Q: What does SevenNet-0 (machine-learned potential) give for MnGdSb2O8 [P2] (remark: doubtful: the cell and its end members may not have kept one structure)?
A: The energy relative to the composition-weighted average of GdSbO4 and MnSbO4 in their P2/c forms is 33.34 meV atom⁻¹.